DFT results

crystal; system; functional; remark; 0 K thermochemical threshold energy [eV]
gas-phase dissociative ionization e⁻ + AlMe(Me-amd) → AlMe + Me-amd⁺ (rearranged) + 2 e⁻; Me-amd: N,N'-dimethylacetamidinato; ωB97M-V//ωB97X-D3(BJ); not checked against measurements; 11.37
the gas-phase dissociative ionization e⁻ + In(MeCp)Me2 → InMe2⁺ + MeCp + 2 e⁻; -; PBE0-D3(BJ)//ωB97X-D3(BJ); not checked against measurements; 8.24
dissociative electron attachment to gas-phase AlCl3(py) yielding AlCl3⁻ and pyridine; py: pyridine; ωB97M-V//ωB97X-D3(BJ); not checked against measurements; 0.50
process AsClBr(g) + e⁻ → AsCl(g) + Br⁺(g) + 2e⁻; -; PBE0-D3(BJ)//ωB97X-D3(BJ); not checked against measurements; 14.44
gas-phase DEA reaction SiF2I2 + e⁻ → SiFI2 + F⁻; -; r2SCAN-D4//ωB97X-D3(BJ); not checked against measurements; 2.99
gas-phase dissociative ionization e⁻ + SiMe(OH) → SiMe⁺ + OH + 2 e⁻; -; CCSD(T)//ωB97X-D3(BJ); not checked against measurements; 12.26
polar dissociation of an isolated Mo(CO)3 molecule to Mo(CO)2⁻ and CO⁺ by electron impact; -; CCSD(T)//ωB97X-D3(BJ); not checked against measurements; 15.09
dissociative electron ionisation of an isolated IrOF molecule into IrF⁺, atomic oxygen and 2 outgoing electrons; -; r2SCAN-D4//ωB97X-D3(BJ); "not checked against measurements; includes a large, rough spin-orbit shift"; 15.54
the gas-phase dissociative ionization e⁻ + PtHMe3 → PtHMe2⁺ + CH3 + 2 e⁻; -; r2SCAN-D4//ωB97X-D3(BJ); not checked against measurements; 8.57
the gas-phase dissociative ionization e⁻ + EtPO3H2 → CH3CH2PO2OH⁺ (rearranged) + H + 2 e⁻; parent molecule: ethylphosphonic acid; PBE0-D3(BJ)//ωB97X-D3(BJ); not checked against measurements; 12.19
gas-phase ion-pair formation e⁻ + AlMe(OtBu) → Al(OtBu)⁺ + CH3⁻ + e⁻; -; CCSD(T)//ωB97X-D3(BJ); not checked against measurements; 9.80
gas-phase dissociative electron attachment e⁻ + Si(OEt)3 → Si(OEt)2 + OEt⁻; -; PBE0-D3(BJ)//ωB97X-D3(BJ); not checked against measurements; 1.30
gas-phase dissociative ionization e⁻ + SbH2(NEtMe) → SbH2 + NEtMe⁺ (rearranged) + 2 e⁻; -; ωB97M-V//ωB97X-D3(BJ); not checked against measurements; 7.17
the gas-phase dissociative ionization e⁻ + Si(NH3) → Si + NH3⁺ + 2 e⁻; -; B2GP-PLYP-D3(BJ)//ωB97X-D3(BJ); not checked against measurements; 10.96
dissociative electron ionisation of an isolated NiI2 molecule into NiI⁺, atomic iodine and 2 outgoing electrons; -; r2SCAN-D4//ωB97X-D3(BJ); "not checked against measurements; includes a large, rough spin-orbit shift; a ground state's spin is unsure"; 11.13
gas-phase ion-pair formation e⁻ + InCl2(OPh) → InCl(OPh)⁺ (rearranged) + Cl⁻ + e⁻; -; r2SCAN-D4//ωB97X-D3(BJ); not checked against measurements; 7.54
the gas-phase dissociative ionization e⁻ + CuH → Cu⁺ + H + 2 e⁻; -; ωB97M-V//ωB97X-D3(BJ); not checked against measurements; 10.46
gas-phase ion-pair formation e⁻ + IrCp(NH3) → IrCp⁻ + NH3⁺ + e⁻; -; B2GP-PLYP-D3(BJ)//ωB97X-D3(BJ); not checked against measurements; 10.56
ZnCl(CO)⁻ formation by electron attachment to gas-phase ZnCl2(CO) with loss of a neutral chlorine atom; -; B2GP-PLYP-D3(BJ)//ωB97X-D3(BJ); not checked against measurements; 2.29
gas-phase dissociative electron attachment e⁻ + Zn(allyl)Cl → ZnCl⁻ + allyl; -; CCSD(T)//ωB97X-D3(BJ); not checked against measurements; 0.50
dissociative electron ionisation of an isolated NI2 molecule into NI⁺, atomic iodine and 2 outgoing electrons; -; ωB97M-V//ωB97X-D3(BJ); "not checked against measurements; spin-contaminated"; 11.00
gas-phase DEA reaction SnH2(NH3) + e⁻ → SnH(NH3) + H⁻; -; r2SCAN-D4//ωB97X-D3(BJ); not checked against measurements; 2.01
gas-phase dissociative ionization e⁻ + Si(NMe2)2(OMe) → Si(NMe2)(OMe)⁺ + NMe2 + 2 e⁻; -; PBE0-D3(BJ)//ωB97X-D3(BJ); not checked against measurements; 9.82
gas-phase dissociative ionization e⁻ + 1-C6H12 → nPr⁺ (rearranged) + allyl + 2 e⁻; parent molecule: 1-hexene, allyl: allyl radical; ωB97M-V//ωB97X-D3(BJ); -; 10.21